Computed values

formation of [Fe(C2H6O2)(H2O)4]³⁺ from [Fe(H2O)6]³⁺ and C2H6O2 in aqueous solution with release of 2 H2O, ligand, in any protonation state: ethylene glycol | ωB97M-V/SMD//B3LYP-D4 with 12 explicit outer waters (remark: this method missed its lab check; the method's mean absolute error on like measurements is 1.8 log units) | lg K for complex formation at 25 °C: 0.7 | standard molar Gibbs energy of reaction at 25 °C: -4.0 kJ/mol
bare W(110), reaction MoCp2H2 → C10H11Mo* + H* (by C-H scission; MoCp2H2 = bis(cyclopentadienyl)dihydridomolybdenum) at a full inhibitor layer of acetic acid (bound by AcOH → C2H3O2* + ½ H2; 7.4 per nm²), 1.48 nm² cell, gas at 10 Pa | transition-state theory on r2SCAN+rVV10 (remark: not checked against measurements; from a constrained structure, not a true saddle; with estimated vibrations) | log10 of the attempt frequency for reaction from the adsorbed state in s⁻¹ at 250 °C: 12.2 | log10(k/s⁻¹) from the adsorbed state at 250 °C: -64.6
acac* → CH3CCHC(CH3)O* + O* on the Mo(110) surface, acac: acetylacetonate | RPBE//rev-vdW-DF2 | forward barrier Ea,fwd, referenced to the adsorbed reactant: 0.46 eV
reaction iPr-dad* → CH3CH(CH3)NCHCHNC(CH3)CH3* + H* on Al/Ni-terminated NiAl(110), iPr-dad: 1,4-diisopropyl-1,4-diazabutadiene | harmonic transition-state theory on r2SCAN+rVV10//rev-vdW-DF2 (remark: the same calculation in rev-vdW-DF2 missed its lab check on barriers) | base-10 logarithm of the forward reaction rate constant in s⁻¹ at 200 °C: 7.3 | base-10 logarithm of the forward reaction rate constant in s⁻¹ at 300 °C: 8.3 | base-10 logarithm of the forward reaction rate constant in s⁻¹ at 400 °C: 8.9 | log10(k_rev/s⁻¹) at 300 °C, per site at unit coverages: 6.8 | log10 γ at 300 °C, γ = reaction probability per gas-surface collision: 0.0
gaseous MoCl(CO)3, name: tricarbonylchloromolybdenum | ωB97X-D3(BJ) | distance between Mo and Cl: 2.299 angstrom | shortest center-to-ligand Mo-C distance: 1.929 angstrom | longest center-to-ligand Mo–C distance: 1.986 angstrom | smallest ∠(C–Mo–C): 81 deg | widest C–Mo–C angle: 90 deg | minimum C-Mo-Cl angle: 111 deg
amorphous TiO2 surface with an OH density of 4.1 nm⁻², MoCl5 adsorbed on a full inhibitor layer of butanethiol (bound by BuSH + OH* → C4H9S* + H2O; 2.7 per nm²), in-plane cell area 1.46 nm² | optB88-vdW//r2SCAN+rVV10 (remark: not checked against measurements; one patch of a glass that a learned potential made) | ΔE_ads for the molecularly adsorbed state (negative = stable): -1.68 eV
single V atom on freestanding monolayer h-BN with a tetravacancy (one B and its three nearest neighbours missing) | rev-vdW-DF2 on r2SCAN+rVV10 geometries (remark: the same calculation in r2SCAN+rVV10 missed its lab check) | −ΔE_ads at the most stable site, relative to the free atom: 2.79 eV | energy of the most strongly bound site measured from the adatom state on the pristine sheet: -2.02 eV
amorphous HfO2 surface with an OH density of 6.7 nm⁻², reaction C2F3O2* + H* → CF3COOH at a full inhibitor layer of CF3COOH (bound by CF3COOH + OH* → C2O2F3* + H2O; 4.2 per nm²), in-plane cell area 1.19 nm² | transition-state theory on optB88-vdW//r2SCAN+rVV10 (remark: r2SCAN+rVV10 missed its lab check on layers' densities and losses; an upper limit; one patch of a glass that a learned potential made; the loss may only thin the layer) | log10 of the net rate per site in s⁻¹ at 150 °C, ignoring competing reactions: -5.0 | log10 of the net rate per site in s⁻¹ at 250 °C, ignoring competing reactions: -1.6 | log10 of the net rate per site in s⁻¹ at 350 °C, ignoring competing reactions: 0.7 | log10 of the net rate per site in s⁻¹ at 450 °C, ignoring competing reactions: 2.3
TaN (P-6m2), V_N–H complex, H neighboring 6 Ta and 2 N, vacancy creation included, reference states: H2(g) for added H, elemental nitrogen for removed N | r²SCAN (remark: not checked against measurements) | solution energy E_sol excluding zero-point energy: 5.59 eV | solution energy E_sol including zero-point energy: 5.56 eV
low-density a-InGaZnO4 (ρ = 5.53 g/cm³), O atom (bonded to 2 In, 1 Ga and 1 Zn; 3.98 Å from the defect) at an O vacancy (charge +2; the missing O was bonded to 3 In and 1 Ga; nearest metals Ga at 2.1 Å, In at 2.4 Å, In at 2.4 Å, In at 2.6 Å and In at 3.1 Å) | LAK on r2SCAN geometries (remark: such values missed their lab check; a learned potential made the glass) | ¹⁷O quadrupole coupling constant (C_Q): 2.39 MHz
polar Pca2₁ phase of ZrO2 with 3.12 cat.% Al and 3.12 cat.% Ta, no applied stress, random alloy modelled by one Zr30AlTaO64 SQS, single-domain, axis convention: 1 the longest axis, 3 parallel to P on the fluorite-referenced branch | r²SCAN (remark: not checked against measurements) | piezoelectric stress constant e33: -1.64 C/m2 | piezoelectric stress constant e31: -2.46 C/m2 | piezoelectric stress constant e32: -2.06 C/m2 | piezoelectric stress constant e15: -0.40 C/m2 | piezoelectric stress constant e24: 0.83 C/m2
interstitial H near the interface of nitrided SiO2 on 4H-SiC(11-20), 3.8 Å into the amorphous SiO2 from interface 2, bonded to 1 N at charge +1, bonded to 1 Si at charge -1, Fermi level at the VBM of 4H-SiC, against H2 molecules | r²SCAN (remark: one site in one model; its depth differs with its charge; not checked against measurements) | defect formation energy in charge state +1: -1.15 eV
gas-phase reaction Rh(thd)3 + H2 → RhH(thd)2 + Hthd, thd: 2,2,6,6-tetramethyl-3,5-heptanedionato | transition-state theory on ωB97M-V//PBE0-D3(BJ) (remark: not checked against measurements; oxidative addition wasn't searched) | log10 of the pseudo-first-order rate constant in s⁻¹ at 100 Pa of co-reactant and 200 °C: -12.3 | log10 of the pseudo-first-order rate constant in s⁻¹ at 100 Pa of co-reactant and 300 °C: -9.3 | log10 of the pseudo-first-order rate constant in s⁻¹ at 100 Pa of co-reactant and 400 °C: -7.2
amorphous In-Zn-O with In:Zn = 5:1, O atom (bonded to 4 In; 3.03 Å from the defect) (the higher in coupling of 2 such) at an O vacancy holding one H (charge +1; as H on metal; the missing O was bonded to 3 In and 1 Zn; nearest metals In at 2.0 Å, Zn at 2.5 Å, In at 2.6 Å, In at 2.8 Å and In at 3.0 Å) | HSE06 on r2SCAN geometries (remark: such values missed their lab check; a learned potential made the glass) | ¹⁷O quadrupole coupling constant (C_Q): 2.54 MHz
reaction Ni(cyclo[C(CHCH3)CHCHCHCH])(EtCp)* → Ni(EtCp)* + cyclo[C(CHCH3)CHCHCHCH]* on Ni(111) | RPBE//rev-vdW-DF2 (remark: this method puts whole depositions too far uphill) | reaction energy with each species adsorbed separately: -1.31 eV
Si-terminated hexagonal MoSi2(10-11) with adsorbed CH3CHCH2 | detailed balance with unit sticking on RPBE//rev-vdW-DF2 (remark: the same calculation in rev-vdW-DF2 missed its lab check on binding energies) | common logarithm of the desorption rate coefficient k_des in s⁻¹ at 200 °C: 11.2 | common logarithm of the desorption rate coefficient k_des in s⁻¹ at 300 °C: 12.3 | common logarithm of the desorption rate coefficient k_des in s⁻¹ at 400 °C: 13.1